Relaxed structures from a DFT study of a neutral S atom on Si's site in clean Si(001)-2×1, strained by +1.5% in its plane

They can include metastable forms and reference structures, such as a clean host or a free molecule. Learned potentials proposed many of the starting structures, and made any amorphous part.

A slab (H32SSi223), relaxed in r2SCAN+rVV10 with the first 64 atoms held:
256
Lattice="15.6054 0 0 0 15.6054 0 0 0 30" pbc="T T F"
H 1.144 1.951 6
H 2.758 1.951 6
H 5.045 1.951 6
H 6.659 1.951 6
H 8.946 1.951 6
H 10.56 1.951 6
H 12.848 1.951 6
H 14.462 1.951 6
H 1.144 5.852 6
H 2.758 5.852 6
H 5.045 5.852 6
H 6.659 5.852 6
H 8.946 5.852 6
H 10.56 5.852 6
H 12.848 5.852 6
H 14.462 5.852 6
H 1.144 9.753 6
H 2.758 9.753 6
H 5.045 9.753 6
H 6.659 9.753 6
H 8.946 9.753 6
H 10.56 9.753 6
H 12.848 9.753 6
H 14.462 9.753 6
H 1.144 13.655 6
H 2.758 13.655 6
H 5.045 13.655 6
H 6.659 13.655 6
H 8.946 13.655 6
H 10.56 13.655 6
H 12.848 13.655 6
H 14.462 13.655 6
Si 0 1.951 6.955
Si 3.901 1.951 6.955
Si 7.803 1.951 6.955
Si 11.704 1.951 6.955
Si 0 5.852 6.955
Si 3.901 5.852 6.955
Si 7.803 5.852 6.955
Si 11.704 5.852 6.955
Si 0 9.753 6.955
Si 3.901 9.753 6.955
Si 7.803 9.753 6.955
Si 11.704 9.753 6.955
Si 0 13.655 6.955
Si 3.901 13.655 6.955
Si 7.803 13.655 6.955
Si 11.704 13.655 6.955
Si 0 0 8.3
Si 3.901 0 8.3
Si 7.803 0 8.3
Si 11.704 0 8.3
Si 0 3.901 8.3
Si 3.901 3.901 8.3
Si 7.803 3.901 8.3
Si 11.704 3.901 8.3
Si 0 7.803 8.3
Si 3.901 7.803 8.3
Si 7.803 7.803 8.3
Si 11.704 7.803 8.3
Si 0 11.704 8.3
Si 3.901 11.704 8.3
Si 7.803 11.704 8.3
Si 11.704 11.704 8.3
Si 1.95 0 9.641
Si 5.852 0 9.646
Si 9.754 0 9.639
Si 13.655 0 9.646
Si 1.95 3.902 9.639
Si 5.852 3.902 9.646
Si 9.753 3.902 9.638
Si 13.654 3.902 9.646
Si 1.95 7.802 9.639
Si 5.852 7.802 9.646
Si 9.754 7.803 9.638
Si 13.655 7.802 9.646
Si 1.95 11.704 9.64
Si 5.852 11.704 9.646
Si 9.753 11.704 9.639
Si 13.655 11.704 9.646
Si 1.95 1.953 10.98
Si 5.853 1.951 10.992
Si 9.754 1.951 10.978
Si 13.654 1.952 10.991
Si 1.949 5.852 10.98
Si 5.853 5.852 10.992
Si 9.754 5.852 10.978
Si 13.654 5.852 10.993
Si 1.949 9.752 10.979
Si 5.853 9.753 10.992
Si 9.754 9.753 10.978
Si 13.654 9.752 10.992
Si 1.948 13.653 10.982
Si 5.853 13.654 10.992
Si 9.755 13.654 10.979
Si 13.655 13.654 10.992
Si 0.005 1.953 12.329
Si 3.894 1.953 12.328
Si 7.812 1.951 12.328
Si 11.696 1.953 12.329
Si 0.006 5.852 12.331
Si 3.894 5.852 12.328
Si 7.812 5.853 12.329
Si 11.696 5.852 12.33
Si 0.006 9.751 12.33
Si 3.894 9.753 12.327
Si 7.812 9.752 12.328
Si 11.696 9.753 12.329
Si 0.004 13.653 12.334
Si 3.894 13.653 12.328
Si 7.813 13.654 12.329
Si 11.697 13.654 12.33
Si 0.005 0.003 13.673
Si 3.886 0.001 13.667
Si 7.814 0.001 13.671
Si 11.69 0.001 13.67
Si 0.01 3.903 13.676
Si 3.895 3.904 13.674
Si 7.822 3.902 13.672
Si 11.696 3.902 13.675
Si 0.004 7.802 13.677
Si 3.888 7.803 13.671
Si 7.814 7.803 13.674
Si 11.688 7.803 13.673
Si 0.008 11.698 13.676
Si 3.894 11.701 13.672
Si 7.821 11.702 13.671
Si 11.696 11.702 13.674
Si 1.947 0.002 15.035
Si 5.847 0.001 14.983
Si 9.753 -0.001 15.04
Si 13.648 0.003 14.992
Si 1.954 3.901 15.039
Si 5.862 3.904 14.99
Si 9.759 3.901 15.046
Si 13.655 3.904 14.999
Si 1.947 7.803 15.039
Si 5.85 7.805 14.989
Si 9.751 7.803 15.046
Si 13.644 7.801 14.997
Si 1.952 11.703 15.037
Si 5.86 11.701 14.987
Si 9.76 11.702 15.044
Si 13.653 11.695 15.001
Si 5.857 1.951 16.317
Si 13.651 1.952 16.331
Si 5.863 5.856 16.323
Si 13.645 5.855 16.336
Si 13.639 9.742 16.343
Si 5.86 9.752 16.325
Si 5.851 13.655 16.311
Si 13.653 13.655 16.319
Si 9.76 1.948 16.397
Si 1.954 1.951 16.393
Si 1.95 5.852 16.392
Si 9.759 5.853 16.401
Si 1.947 9.753 16.392
Si 9.757 9.753 16.402
Si 1.946 13.657 16.386
Si 9.756 13.655 16.394
Si 7.768 1.938 17.696
Si 11.741 1.946 17.719
Si 15.571 1.946 17.7
Si 3.947 1.951 17.697
Si 3.946 5.852 17.692
Si 7.774 5.86 17.71
Si 11.734 5.854 17.728
Si 15.567 5.854 17.701
Si 11.726 9.741 17.738
Si 3.94 9.766 17.692
Si 7.773 9.756 17.71
Si 15.564 9.751 17.703
Si 3.935 13.661 17.684
Si 7.761 13.658 17.689
Si 11.746 13.654 17.702
Si 15.565 13.655 17.696
Si 3.939 3.906 19.04
Si 7.744 3.895 19.028
Si 15.535 3.9 19.035
Si 3.973 7.808 19.021
Si 15.567 7.8 19.048
Si 3.922 11.719 19.032
Si 7.721 11.715 19.038
Si 15.517 11.705 19.038
Si 3.985 15.604 19.035
Si 7.771 15.597 19.043
Si 15.573 15.6 19.044
Si 11.742 3.901 19.064
Si 7.792 7.809 19.063
Si 11.743 7.787 19.105
Si 11.735 11.71 19.053
Si 11.777 15.595 19.056
Si 1.987 -0.001 20.256
Si 9.721 3.835 20.284
Si 1.93 3.903 20.261
Si 1.986 7.811 20.254
Si 1.91 11.713 20.257
Si 9.719 11.761 20.26
Si 9.772 15.574 20.276
Si 9.743 7.817 20.396
Si 5.85 3.866 20.484
Si 13.645 3.888 20.501
Si 5.883 7.848 20.47
Si 13.681 7.797 20.515
Si 5.808 11.736 20.482
Si 13.627 11.703 20.509
Si 5.881 15.599 20.495
Si 13.687 15.593 20.507
Si 1.962 1.95 21.57
Si 9.761 1.895 21.581
Si 9.852 5.761 21.577
Si 1.988 5.861 21.562
Si 1.948 9.76 21.566
Si 9.75 9.854 21.588
Si 1.95 13.66 21.578
Si 9.744 13.663 21.611
Si 5.814 5.867 21.78
Si 5.869 1.931 21.895
Si 13.664 1.942 21.888
Si 13.686 5.835 21.88
Si 5.829 9.793 21.856
Si 13.648 9.751 21.897
Si 13.649 13.646 21.901
Si 5.86 13.665 21.902
S 7.956 5.838 22.936
Si 3.795 1.841 23.101
Si 11.594 1.833 23.082
Si 0.131 2.047 23.102
Si 7.94 2.021 23.087
Si 0.155 5.749 23.105
Si 11.638 5.904 23.145
Si 3.818 5.966 23.135
Si 3.779 9.667 23.096
Si 11.578 9.66 23.123
Si 0.12 9.85 23.11
Si 7.859 9.957 23.091
Si 0.116 13.552 23.114
Si 7.917 13.558 23.139
Si 11.585 13.735 23.119
Si 3.786 13.764 23.109
Si 8.931 7.955 23.302
Si 2.931 3.896 23.828
Si 10.721 3.874 23.758
Si 1.021 7.804 23.834
Si 2.906 11.716 23.837
Si 10.679 11.696 23.797
Si 1.003 15.6 23.838
Si 8.834 15.597 23.769
Si 3.23 0.003 24.524
Si 0.708 3.898 24.509
Si 8.486 3.887 24.513
Si 3.251 7.825 24.529
Si 10.937 7.776 24.481
Si 0.681 11.7 24.516
Si 11.044 15.599 24.523
Si 8.467 11.72 24.588

A slab (H32SSi223), relaxed in r2SCAN+rVV10 with the first 64 atoms held:
256
Lattice="15.6054 0 0 0 15.6054 0 0 0 30" pbc="T T F"
H 1.144 1.951 6
H 2.758 1.951 6
H 5.045 1.951 6
H 6.659 1.951 6
H 8.946 1.951 6
H 10.56 1.951 6
H 12.848 1.951 6
H 14.462 1.951 6
H 1.144 5.852 6
H 2.758 5.852 6
H 5.045 5.852 6
H 6.659 5.852 6
H 8.946 5.852 6
H 10.56 5.852 6
H 12.848 5.852 6
H 14.462 5.852 6
H 1.144 9.753 6
H 2.758 9.753 6
H 5.045 9.753 6
H 6.659 9.753 6
H 8.946 9.753 6
H 10.56 9.753 6
H 12.848 9.753 6
H 14.462 9.753 6
H 1.144 13.655 6
H 2.758 13.655 6
H 5.045 13.655 6
H 6.659 13.655 6
H 8.946 13.655 6
H 10.56 13.655 6
H 12.848 13.655 6
H 14.462 13.655 6
Si 0 1.951 6.955
Si 3.901 1.951 6.955
Si 7.803 1.951 6.955
Si 11.704 1.951 6.955
Si 0 5.852 6.955
Si 3.901 5.852 6.955
Si 7.803 5.852 6.955
Si 11.704 5.852 6.955
Si 0 9.753 6.955
Si 3.901 9.753 6.955
Si 7.803 9.753 6.955
Si 11.704 9.753 6.955
Si 0 13.655 6.955
Si 3.901 13.655 6.955
Si 7.803 13.655 6.955
Si 11.704 13.655 6.955
Si 0 0 8.3
Si 3.901 0 8.3
Si 7.803 0 8.3
Si 11.704 0 8.3
Si 0 3.901 8.3
Si 3.901 3.901 8.3
Si 7.803 3.901 8.3
Si 11.704 3.901 8.3
Si 0 7.803 8.3
Si 3.901 7.803 8.3
Si 7.803 7.803 8.3
Si 11.704 7.803 8.3
Si 0 11.704 8.3
Si 3.901 11.704 8.3
Si 7.803 11.704 8.3
Si 11.704 11.704 8.3
Si 1.95 -0.001 9.641
Si 5.853 0 9.646
Si 9.754 0 9.639
Si 13.654 0 9.646
Si 1.95 3.902 9.639
Si 5.852 3.902 9.646
Si 9.753 3.902 9.638
Si 13.654 3.902 9.646
Si 1.951 7.802 9.64
Si 5.852 7.803 9.646
Si 9.754 7.803 9.638
Si 13.655 7.803 9.646
Si 1.95 11.703 9.639
Si 5.852 11.704 9.645
Si 9.753 11.704 9.638
Si 13.655 11.704 9.646
Si 1.95 1.952 10.98
Si 5.853 1.951 10.992
Si 9.754 1.951 10.978
Si 13.654 1.952 10.991
Si 1.95 5.852 10.981
Si 5.853 5.852 10.993
Si 9.754 5.852 10.978
Si 13.654 5.852 10.993
Si 1.95 9.753 10.98
Si 5.853 9.754 10.991
Si 9.754 9.753 10.978
Si 13.654 9.753 10.992
Si 1.948 13.652 10.982
Si 5.854 13.654 10.992
Si 9.755 13.654 10.978
Si 13.654 13.655 10.992
Si 0.005 1.953 12.329
Si 3.894 1.953 12.328
Si 7.813 1.951 12.327
Si 11.696 1.952 12.328
Si 0.006 5.852 12.332
Si 3.895 5.852 12.329
Si 7.813 5.852 12.329
Si 11.696 5.852 12.33
Si 0.006 9.751 12.33
Si 3.894 9.756 12.327
Si 7.812 9.753 12.328
Si 11.696 9.754 12.329
Si 0.003 13.653 12.333
Si 3.895 13.652 12.328
Si 7.813 13.654 12.329
Si 11.697 13.653 12.329
Si 0.007 0.003 13.673
Si 3.886 -0.001 13.665
Si 7.815 0 13.67
Si 11.69 0 13.669
Si 0.01 3.902 13.677
Si 3.897 3.902 13.675
Si 7.823 3.901 13.672
Si 11.696 3.902 13.675
Si 0.003 7.802 13.677
Si 3.886 7.806 13.668
Si 7.814 7.804 13.673
Si 11.688 7.803 13.672
Si 0.006 11.699 13.676
Si 3.897 11.703 13.675
Si 7.823 11.702 13.672
Si 11.696 11.702 13.675
Si 1.949 0.005 15.037
Si 9.754 -0.001 15.04
Si 13.648 0.001 14.99
Si 1.954 3.902 15.039
Si 5.864 3.902 14.991
Si 9.76 3.901 15.046
Si 13.654 3.902 15
Si 1.947 7.807 15.036
Si 5.848 7.807 14.985
Si 9.751 7.805 15.044
Si 13.643 7.8 14.997
Si 1.951 11.711 15.034
Si 5.865 11.702 14.993
Si 9.76 11.701 15.046
Si 13.651 11.689 15.003
Si 5.846 15.604 14.98
Si 5.856 1.944 16.315
Si 13.653 1.949 16.331
Si 5.858 5.859 16.317
Si 13.642 5.854 16.336
Si 13.632 9.736 16.349
Si 5.864 9.75 16.328
Si 5.857 13.658 16.317
Si 13.659 13.652 16.316
Si 9.762 1.947 16.398
Si 1.956 1.953 16.395
Si 1.948 5.856 16.388
Si 9.758 5.854 16.398
Si 1.94 9.762 16.384
Si 9.757 9.751 16.405
Si 1.95 13.662 16.39
Si 9.759 13.654 16.395
Si 7.768 1.928 17.693
Si 11.743 1.941 17.72
Si 15.573 1.948 17.7
Si 3.95 1.958 17.702
Si 3.942 5.859 17.688
Si 7.77 5.87 17.7
Si 11.729 5.851 17.73
Si 15.567 5.859 17.697
Si 7.778 9.744 17.718
Si 3.933 9.781 17.677
Si 15.562 9.753 17.702
Si 11.752 13.644 17.696
Si 3.942 13.669 17.69
Si 7.768 13.659 17.698
Si 15.567 13.659 17.699
Si 11.719 9.722 17.752
Si 3.998 0.008 19.041
Si 15.581 0 19.049
Si 3.936 3.917 19.044
Si 7.721 3.897 18.996
Si 15.533 3.905 19.028
Si 3.955 7.827 18.998
Si 15.561 7.805 19.047
Si 3.924 11.725 19.033
Si 7.721 11.711 19.036
Si 15.52 11.706 19.038
Si 11.8 15.583 19.048
Si 11.735 3.898 19.064
Si 7.806 7.798 19.08
Si 11.732 7.768 19.127
Si 11.741 11.702 19.052
Si 7.792 15.597 19.062
Si 9.684 3.806 20.243
Si 1.979 7.818 20.249
Si 1.997 0.007 20.258
Si 1.923 3.912 20.261
Si 1.913 11.718 20.256
Si 9.721 11.728 20.251
Si 9.813 15.524 20.284
Si 9.751 7.723 20.441
Si 5.856 7.879 20.432
Si 5.898 0.011 20.509
Si 5.853 3.911 20.483
Si 13.65 3.907 20.495
Si 13.679 7.79 20.518
Si 5.813 11.745 20.485
Si 13.631 11.7 20.512
Si 13.695 15.597 20.515
Si 9.789 1.865 21.555
Si 1.968 1.959 21.571
Si 1.977 5.872 21.564
Si 1.946 9.766 21.564
Si 9.751 9.795 21.561
Si 9.762 13.611 21.627
Si 1.96 13.665 21.576
Si 9.788 5.619 21.698
Si 5.786 5.935 21.764
Si 5.886 1.973 21.887
Si 13.659 1.962 21.876
Si 13.666 5.843 21.896
Si 13.65 9.746 21.897
Si 5.826 9.797 21.855
Si 13.667 13.643 21.904
Si 5.866 13.673 21.909
S 7.822 5.97 22.917
Si 3.809 1.865 23.102
Si 7.959 1.948 23.113
Si 0.128 2.059 23.103
Si 0.142 5.752 23.101
Si 3.803 5.988 23.121
Si 11.569 9.64 23.106
Si 3.776 9.671 23.094
Si 0.121 9.852 23.11
Si 7.87 9.953 23.079
Si 0.133 13.555 23.119
Si 11.613 13.727 23.142
Si 3.791 13.773 23.112
Si 11.625 1.975 23.164
Si 11.649 5.721 23.216
Si 7.92 13.524 23.154
Si 8.907 7.935 23.373
Si 9.653 3.637 23.469
Si 1.01 0.009 23.838
Si 2.93 3.917 23.822
Si 1.017 7.803 23.833
Si 2.909 11.722 23.836
Si 10.694 11.692 23.831
Si 8.878 15.549 23.769
Si 10.962 7.698 24.418
Si 3.241 0.02 24.518
Si 11.077 0.034 24.48
Si 0.707 3.908 24.509
Si 3.247 7.834 24.535
Si 0.686 11.702 24.522
Si 8.465 11.694 24.604
Si 11.544 3.831 24.778

A slab (H32SSi223), relaxed in r2SCAN+rVV10 with the first 64 atoms held:
256
Lattice="15.6054 0 0 0 15.6054 0 0 0 30" pbc="T T F"
H 1.144 1.951 6
H 2.758 1.951 6
H 5.045 1.951 6
H 6.659 1.951 6
H 8.946 1.951 6
H 10.56 1.951 6
H 12.848 1.951 6
H 14.462 1.951 6
H 1.144 5.852 6
H 2.758 5.852 6
H 5.045 5.852 6
H 6.659 5.852 6
H 8.946 5.852 6
H 10.56 5.852 6
H 12.848 5.852 6
H 14.462 5.852 6
H 1.144 9.753 6
H 2.758 9.753 6
H 5.045 9.753 6
H 6.659 9.753 6
H 8.946 9.753 6
H 10.56 9.753 6
H 12.848 9.753 6
H 14.462 9.753 6
H 1.144 13.655 6
H 2.758 13.655 6
H 5.045 13.655 6
H 6.659 13.655 6
H 8.946 13.655 6
H 10.56 13.655 6
H 12.848 13.655 6
H 14.462 13.655 6
Si 0 1.951 6.955
Si 3.901 1.951 6.955
Si 7.803 1.951 6.955
Si 11.704 1.951 6.955
Si 0 5.852 6.955
Si 3.901 5.852 6.955
Si 7.803 5.852 6.955
Si 11.704 5.852 6.955
Si 0 9.753 6.955
Si 3.901 9.753 6.955
Si 7.803 9.753 6.955
Si 11.704 9.753 6.955
Si 0 13.655 6.955
Si 3.901 13.655 6.955
Si 7.803 13.655 6.955
Si 11.704 13.655 6.955
Si 0 0 8.3
Si 3.901 0 8.3
Si 7.803 0 8.3
Si 11.704 0 8.3
Si 0 3.901 8.3
Si 3.901 3.901 8.3
Si 7.803 3.901 8.3
Si 11.704 3.901 8.3
Si 0 7.803 8.3
Si 3.901 7.803 8.3
Si 7.803 7.803 8.3
Si 11.704 7.803 8.3
Si 0 11.704 8.3
Si 3.901 11.704 8.3
Si 7.803 11.704 8.3
Si 11.704 11.704 8.3
Si 1.951 0 9.638
Si 5.852 -0.001 9.646
Si 9.753 -0.001 9.638
Si 1.95 3.901 9.639
Si 5.852 3.901 9.646
Si 9.753 3.901 9.639
Si 13.655 3.901 9.646
Si 1.951 7.803 9.638
Si 5.852 7.803 9.646
Si 9.754 7.803 9.638
Si 13.655 7.803 9.646
Si 1.951 11.705 9.638
Si 5.852 11.705 9.646
Si 9.753 11.704 9.639
Si 13.655 11.705 9.647
Si 13.655 15.604 9.647
Si 1.95 1.95 10.978
Si 5.852 1.95 10.992
Si 9.754 1.95 10.978
Si 13.655 1.949 10.993
Si 1.95 5.852 10.978
Si 5.852 5.852 10.992
Si 9.754 5.852 10.978
Si 13.655 5.852 10.992
Si 1.95 9.754 10.978
Si 5.852 9.754 10.992
Si 9.754 9.754 10.978
Si 13.654 9.755 10.992
Si 1.951 13.655 10.979
Si 5.852 13.655 10.994
Si 9.753 13.655 10.979
Si 13.655 13.655 10.998
Si 0.008 1.948 12.329
Si 3.893 1.949 12.328
Si 7.812 1.948 12.328
Si 11.696 1.949 12.329
Si 0.009 5.852 12.329
Si 3.893 5.852 12.327
Si 7.811 5.852 12.327
Si 11.695 5.852 12.329
Si 0.008 9.755 12.328
Si 3.892 9.756 12.328
Si 7.811 9.755 12.328
Si 11.696 9.756 12.329
Si 0.012 13.655 12.333
Si 3.893 13.655 12.331
Si 7.811 13.655 12.33
Si 11.692 13.655 12.333
Si 0.012 0 13.677
Si 3.886 0 13.674
Si 7.813 -0.001 13.675
Si 11.688 0.001 13.676
Si 0.014 3.899 13.67
Si 3.891 3.901 13.67
Si 7.82 3.9 13.668
Si 11.697 3.9 13.671
Si 0.007 7.804 13.671
Si 3.884 7.804 13.668
Si 7.813 7.803 13.67
Si 11.691 7.805 13.67
Si 0.015 11.703 13.676
Si 3.891 11.705 13.676
Si 7.818 11.704 13.674
Si 11.691 11.704 13.677
Si 9.748 0 15.049
Si 1.953 3.898 15.04
Si 5.857 3.898 14.982
Si 9.758 3.899 15.04
Si 13.659 3.899 14.989
Si 1.946 7.805 15.04
Si 5.847 7.806 14.982
Si 9.751 7.806 15.04
Si 13.651 7.805 14.989
Si 1.955 11.704 15.049
Si 5.856 11.707 14.991
Si 13.657 11.708 14.99
Si 5.848 15.603 14.99
Si 13.652 15.601 14.99
Si 1.951 0.001 15.05
Si 9.752 11.703 15.05
Si 13.658 1.945 16.318
Si 5.853 1.951 16.321
Si 5.852 5.852 16.306
Si 13.655 5.852 16.317
Si 5.85 9.753 16.32
Si 13.651 9.758 16.318
Si 5.852 13.655 16.326
Si 13.654 13.655 16.329
Si 1.952 1.955 16.406
Si 9.757 1.955 16.404
Si 1.939 5.852 16.388
Si 9.765 5.852 16.388
Si 1.946 9.749 16.404
Si 9.752 9.749 16.406
Si 1.947 13.655 16.406
Si 9.757 13.654 16.406
Si 3.952 1.945 17.71
Si 7.757 1.941 17.707
Si 11.753 1.941 17.703
Si 15.564 1.944 17.706
Si 3.938 5.849 17.678
Si 7.766 5.855 17.678
Si 11.749 5.852 17.703
Si 15.561 5.851 17.703
Si 3.947 9.763 17.706
Si 7.751 9.759 17.71
Si 11.745 9.759 17.706
Si 15.556 9.762 17.702
Si 3.94 13.654 17.705
Si 7.763 13.655 17.705
Si 11.747 13.653 17.715
Si 15.562 13.656 17.715
Si 3.916 3.92 19.041
Si 7.764 3.92 19.03
Si 11.765 3.894 19.033
Si 15.529 3.897 19.042
Si 3.939 7.784 19.03
Si 7.787 7.784 19.041
Si 11.781 7.807 19.042
Si 15.544 7.809 19.033
Si 11.781 -0.001 19.059
Si 15.567 0.001 19.06
Si 3.928 11.708 19.056
Si 7.732 11.707 19.053
Si 11.742 11.703 19.06
Si 15.529 11.705 19.059
Si 3.971 15.602 19.053
Si 7.776 15.602 19.056
Si 1.918 3.879 20.277
Si 9.76 3.879 20.252
Si 1.943 7.825 20.252
Si 9.786 7.825 20.277
Si 1.922 11.712 20.289
Si 9.729 11.709 20.282
Si 1.974 15.6 20.283
Si 9.782 15.597 20.289
Si 5.879 0.002 20.497
Si 13.679 0.003 20.525
Si 5.839 3.855 20.453
Si 13.639 3.9 20.515
Si 5.864 7.848 20.453
Si 13.671 7.802 20.515
Si 5.825 11.701 20.497
Si 13.631 11.7 20.525
Si 9.798 5.841 21.51
Si 1.905 5.863 21.51
Si 1.957 1.938 21.597
Si 9.758 1.949 21.581
Si 1.947 9.756 21.58
Si 9.749 9.766 21.596
Si 1.954 13.658 21.601
Si 9.749 13.652 21.601
S 5.85 5.852 21.834
Si 5.864 1.951 21.921
Si 13.658 1.96 21.915
Si 13.655 5.851 21.902
Si 13.654 9.743 21.915
Si 5.84 9.752 21.921
Si 5.851 13.655 21.91
Si 13.655 13.654 21.91
Si 3.792 1.827 23.11
Si 11.571 1.867 23.114
Si 0.133 2.048 23.126
Si 7.939 2.044 23.099
Si 8.063 5.709 23.099
Si 0.135 5.767 23.102
Si 11.569 5.933 23.1
Si 3.642 5.994 23.097
Si 3.765 9.66 23.1
Si 11.573 9.656 23.125
Si 0.135 9.835 23.115
Si 7.912 9.876 23.109
Si 0.119 13.566 23.121
Si 7.916 13.551 23.12
Si 11.585 13.744 23.121
Si 3.787 13.759 23.12
Si 1.008 0.002 23.828
Si 2.939 3.875 23.788
Si 10.666 3.909 23.827
Si 1.038 7.791 23.825
Si 8.766 7.829 23.788
Si 2.918 11.712 23.82
Si 10.7 11.702 23.829
Si 8.788 15.598 23.818
Si 11.008 0.004 24.497
Si 0.723 3.918 24.509
Si 10.982 7.785 24.504
Si 0.698 11.699 24.494
Si 8.472 11.707 24.536
Si 3.235 15.602 24.541
Si 8.411 3.871 24.578
Si 3.292 7.832 24.578
